Computed values

| Crystal | Symmetry | System | Method | Remark | Result | experimental value |
|---|---|---|---|---|---|---|
| Pt4ZrSTe9 | Cm, #8 | at the lattice parameters of Hf4ZrSTe9 | r²SCAN+rVV10 | - | electronic density of states near the Fermi level (within about 0.4 eV) 0.246 states/eV per atom | - |
| Ga5ScN6 | Pmm2, #25 | at the lattice parameters of Ga5AlN6 | r2SCAN | - | Voigt–Reuss–Hill shear modulus 84.49 GPa; E_VRH 226.2 GPa; Hill-averaged Poisson ratio 0.339; v_L (polycrystal) 7.681 km s⁻¹; v_t (polycrystal) 3.794 km s⁻¹ | - |
| ordered Sc2In0.5Ga0.5N | P-6m2, #187 | - | PBEsol | - | electronic density of states near the Fermi level (within about 0.2 eV) 0.524 states/eV per atom; Voigt–Reuss–Hill shear modulus 76.50 GPa; E_VRH 187.1 GPa; C11 223.4 GPa; C12 64.51 GPa; C13 54.36 GPa | - |
| α-TeVO4 | - | (100) plane strained biaxially by +1.5% | SCAN | - | largest local magnetic moment (spin contribution) 1.037 μB | - |
| C54H58Sn2 | P-1, #2 | - | rVV10 | - | Voigt–Reuss–Hill shear modulus 3.39 GPa; E_VRH 9.09 GPa; Hill-averaged Poisson ratio 0.341 | - |
| ordered Ba0.5Sr0.5RhO3 | P3m1, #156 | (0001) plane strained biaxially by +2.4% | PET-OMat-S (machine-learned potential) | - | energy relative to the unstrained structure 6.734 meV atom⁻¹; direction-averaged in-plane stress σ_ip (positive for tension) 2.869 GPa | - |
| Ag4Au4Al | Cm, #8 | - | r2SCAN | - | cell volume per atom 17.1 A^3/atom | - |
| CoCu4Ti7 | Cmm2, #35 | - | PBEsol | - | formation energy -0.01 eV per atom | - |
| SeS | P1, #1 | pressurized to 6 GPa | HSE06+D3 | - | unit-cell parameter a 3.879 Å; lattice constant b 3.926 Å; c 9.362 Å; calculated density 4.422 g/cm3; ⟨d_NN⟩ 2.157 Å; minimum first-shell coordination distance d_min of Se 2.216 Å | SeS (phase not stated) at ambient pressure: density = 3.056 g/cm³ (273 K) |
| Mo2IrNiSi2 | F-43m | at 8 GPa | TM | - | electronic density of states near the Fermi level (within about 0.4 eV) 0.908 states/eV per atom | - |
| CaSnO3 | R-3, #148 | shear strain of +1.5% between the [0001] and [1-100] directions | HSE06+BSE | - | refractive index n at 589 nm with electron-hole interaction 2.012 | - |
| YbScRh2Te2 | P-4m2 | - | SCAN+rVV10 | - | cell volume per atom 20.8 A^3/atom | - |
| ordered Cs0.25K0.25Na0.5CdP | I4mm, #107 | - | PET-OMAD-S (machine-learned potential) | - | C44 9.02 GPa; Hill-averaged Poisson ratio 0.248; v_L (polycrystal) 2.983 km s⁻¹; v_t (polycrystal) 1.727 km s⁻¹; Debye temperature (elastic) 193.8 K | - |
| TaV2Ni6Cd3 | Cmmm, #65 | - | PBEsol | - | bulk modulus 167 GPa | - |
| CdB2O4 | I4/m, #87 | uniaxially strained by -3.6% along [001] | DD-RSH-CAM | - | calculated electronic band gap 6.13 eV | - |
| Hf3FeRh2 | P4/mmm, #123 | (001) plane strained biaxially by -1.2% | MS-B86bl | doubtful | total magnetic moment per atom 0.19 μB per atom | - |
| Co3NiAl2 | Cm, #8 | under biaxial strain of +1.6% in the (100) plane, other dimensions fixed | HSE06 | - | electronic density of states near the Fermi level (within about 0.2 eV) 0.248 states/eV per atom; spin polarization near E_F -12.58 %; largest local magnetic moment (spin contribution) 1.823 μB | - |
| Ag2TeCl6 | R-3, #148 | (11-20) plane strained biaxially by -1% | PET-OMAD-S+D3(BJ) (machine-learned potential) | - | energy relative to the unstrained structure 0.445 meV atom⁻¹; direction-averaged in-plane stress σ_ip (positive for tension) -0.320 GPa | - |
| C4H8N10O8 | P-1, #2 | pressurized to 1.5 GPa | TASK | doubtful | hole effective mass m_h* harmonically averaged over directions 5.017 m_e | - |
| CaAuZn2Ga | I4mm, #107 | at the lattice parameters of SrAuZn2Ga | r2SCAN | - | bulk modulus 54 GPa | - |
| Lu4Ge3 | I-43d | at 1.5 GPa | HSE06 | - | calculated electronic band gap 0.00 eV | - |
| Nb2GaC | R-3m | - | SevenNet-0 (machine-learned potential) | - | cell volume per atom 14.8 A^3/atom | - |
| Sc2MnCuGa4 | Amm2, #38 | - | GAM | - | total magnetic moment per atom 0.34 μB per atom | - |
| Ru3Pt2NiAl2 | P4/mmm, #123 | - | vdW-DF3-opt1 | - | electronic density of states near the Fermi level (within about 0.2 eV) 0.925 states/eV per atom | - |
| Ga3Al3N5P | Pmm2 | - | r2SCAN | - | cell volume per atom 12.2 A^3/atom | - |
| V3PdCu | I4mm, #107 | (001) plane strained biaxially by -1.5% | PBEsol | - | electronic density of states near the Fermi level (within about 0.2 eV) 0.906 states/eV per atom; energy relative to the unstrained structure 4.622 meV atom⁻¹; direction-averaged in-plane stress σ_ip (positive for tension) -3.424 GPa | - |
| TaTi2SiC4 | P3m1, #156 | (10-10) plane strained biaxially by -3% | r2SCAN | - | electronic density of states near the Fermi level (within about 0.2 eV) 0.249 states/eV per atom; energy relative to the unstrained structure 23.95 meV atom⁻¹; direction-averaged in-plane stress σ_ip (positive for tension) -10.20 GPa | - |
| CoAgAl2 | Fm-3m, #225 | pressurized to 5 GPa | r2SCAN | - | cell volume per atom 13.2 A^3/atom | - |
| Hf2Ti4NiSb | Pm, #6 | (100) plane strained biaxially by -1.6% | HSE06 | - | electronic density of states near the Fermi level (within about 0.2 eV) 0.613 states/eV per atom; energy relative to the unstrained structure 6.954 meV atom⁻¹; direction-averaged in-plane stress σ_ip (positive for tension) -4.144 GPa | - |
| Y3Co4As4 | Immm, #71 | - | PET-OMat-S (machine-learned potential) | - | cell volume per atom 17.1 A^3/atom | - |
| thortveitite-type Sc2Ge2O7 | - | pressurized to 6 GPa | BEEF-vdW | - | cell volume per atom 12.4 A^3/atom | - |
| Hf2AuAs4 | P-4m2, #115 | - | r2SCAN | - | cell volume per atom 19.3 A^3/atom | - |